DFT results

Crystal  Symmetry  Functional  Electron effective mass [electron masses]
monoclinic H3 I3 S3 Ti1 Zr2  Cm, monoclinic  r²SCAN+D3(BJ)  1.21